amorphous SiO2 with 4.1 OH per nm², reaction O-H* + SiH2(NEt2)2 → O-SiH2(NEt2)* + HNEt2 (first ligand exchange), 1.45 nm² cell by ωB97M-V//r2SCAN+rVV10 (remark: not checked against measurements; one patch of a glass that a learned potential made) => pre-reaction adsorption energy, negative when bound -1.19 eV, overall reaction energy, from separated reactants to separated products -1.21 eV, energy of the separated products relative to the separated reactants, at the best site found -1.33 eV